First-principles data

tetragonal La<sub>2</sub>FeAlO<sub>6</sub> (lanthanum iron aluminum oxide) in P4/mmm, #123 by DFT (LDA) → V/N 10.6 A^3/atom